DFT results

Formula	Symmetry	Case	Functional	Remark	Result	expt.
HfSnSe3S	P1	-	GGA-PBE	-	energy of formation -0.72 eV/atom	-
AlInN2	Pmc21	-	r2SCAN+D3(BJ)	doubtful: it includes the strain energy of another functional's geometry	energy of mixing from InN and AlN in the P63mc structure 39.51 meV/atom	-
Ti5SiN8	I-4	neutral H at an interstitial site, 28-atom supercell	revPBE	-	computed widest gap near the Fermi level 1.072 eV; computed gap between filled and empty levels 0.000 eV	-
Ag6SnSb	Pmm2	neutral Sb antisite on the Ag site (site 3 of 4), 32-atom supercell	GGA-PBE	-	density of states within about 0.4 eV of the Fermi level 0.285 states/eV per atom	-
VSiC2	P3m1	Ga substituting for Si (site 2 of 2), site fraction 1/8	PET-MAD-S 1.6 (machine-learned potential)	-	substitution energy 1.40 eV	-
Ca4CTeI2	C2/m	(010) surface, t_film = 10.4 Å	GGA-PBE	-	computed band gap 0.56 eV	-
Sc3In5BAl3N12	P31m	-	PET-OMat-S (machine-learned potential)	-	energy of formation -0.72 eV/atom	-
alpha-SnO	P4/nmm	sheet, 1 layer	DFT-LDA	-	ionization energy 5.64 eV	SnO (P4/nmm): ionisation energy 4.65 eV (film, p-type, measured in air, photoelectron spectroscopy in air)